{"formula": "Sc2Rh5AlB2", "sg": "P4/mbm", "case": "(210) slab, top layer Sc, then Sc and Rh3Al", "xc": "r²SCAN", "workfunction [eV]": 4.03}
{"formula": "molybdenum diarsenide", "sg": "C2/m", "case": "(20-1) slab, top layer As, then As and Mo", "xc": "r²SCAN", "workfunction [eV]": 5.07}
{"formula": "HfFeSi2", "sg": "Immm", "case": "(001) slab, top layer Fe2Si4, then 2 Hf", "xc": "r²SCAN", "workfunction [eV]": 4.84}
{"formula": "Sc4PdAgZn2", "sg": "R-3m", "case": "(0001) slab, top layer Sc, then Zn", "xc": "r²SCAN", "workfunction [eV]": 2.86}
{"formula": "Mg4Ir7As6", "sg": "Im-3m", "case": "(100) slab, top layer Mg4Ir2, then As", "xc": "r²SCAN", "workfunction [eV]": 4.33}
{"formula": "YPdAu2", "sg": "Pmmn", "case": "(100) slab, top layer YPdAu2, then YPdAu2", "xc": "r²SCAN", "workfunction [eV]": 3.99}
{"formula": "Ti3SiO", "sg": "Cmcm", "case": "(010) slab, top layer Ti, then 2 O", "xc": "r²SCAN", "workfunction [eV]": 2.99}
{"formula": "Ag2Te2O7", "sg": "Imma", "case": "(101) slab, top layer 2 O, then O", "xc": "r²SCAN", "workfunction [eV]": 6.71}
{"formula": "Hf3Zr3GaSb2", "sg": "P-62m", "case": "(10-10) slab, top layer Zr, then Sb", "xc": "r²SCAN", "workfunction [eV]": 3.71}
{"formula": "antiperovskite Yb3SnO", "sg": "Pm-3m", "case": "(100) surface, ending in Yb2O over YbSn", "xc": "r²SCAN", "workfunction [eV]": 3.21}
{"formula": "La2MgZn4Ga3", "sg": "P-4m2", "case": "(001) slab, top layer La, then Ga", "xc": "r²SCAN", "workfunction [eV]": 2.32}
{"formula": "LaAl2Ge2", "sg": "P-3m1", "case": "(10-10) surface, ending in AlGe over AlGe", "xc": "r²SCAN", "workfunction [eV]": 4.63}
{"formula": "MnAu", "sg": "P4/mmm", "case": "(100) slab, top layer Au, then Mn", "xc": "r²SCAN", "workfunction [eV]": 4.66}
{"formula": "chromium diphosphide", "sg": "C2/m", "case": "(001) slab, top layer P, then Cr", "xc": "r²SCAN", "workfunction [eV]": 5.27}
{"formula": "Y2Sc4Al3C3", "sg": "C2/c", "case": "(20-1) slab, top layer Sc, then C and Y", "xc": "r²SCAN", "workfunction [eV]": 3.06}
{"formula": "W2NiB2", "sg": "Immm", "case": "(011) slab, top layer Ni, then WB", "xc": "r²SCAN", "workfunction [eV]": 4.71}
{"formula": "Sr2Mg17", "sg": "P63/mmc", "case": "(10-10) surface, ending in half a plane of Mg over 2 Mg", "xc": "r²SCAN", "workfunction [eV]": 3.47}
{"formula": "Hf2GaN", "sg": "R-3m", "case": "(0001) slab, top layer Ga, then Hf", "xc": "r²SCAN", "workfunction [eV]": 4.29}
{"formula": "Sn3Ge", "sg": "P-4m2", "case": "(101) slab, top layer half a layer of Sn, then SnGe", "xc": "r²SCAN", "workfunction [eV]": 4.26}
{"formula": "CaY4Bi5", "sg": "Immm", "case": "(011) slab, top layer Ca, then Bi", "xc": "r2SCAN+rVV10", "workfunction [eV]": 3.36}
{"formula": "Ba2In2O5", "sg": "Pmm2", "case": "(010) surface, ending in half a plane of InO over O", "xc": "r²SCAN", "workfunction [eV]": 4.40}
{"formula": "Sc2AlSi2", "sg": "P4/mbm", "case": "(110) surface, ending in Sc over 2 Al", "xc": "r²SCAN", "workfunction [eV]": 3.58}
{"formula": "Cu3MnS4", "sg": "I-42m", "case": "(112) slab, top layer 3.5 S (out of 4 S), then Cu3Mn", "xc": "r²SCAN", "workfunction [eV]": 6.10}
{"formula": "Y2BiSb", "sg": "R-3m", "case": "(10-11) slab, top layer half a layer of Sb, then Y", "xc": "r2SCAN+rVV10", "workfunction [eV]": 4.53}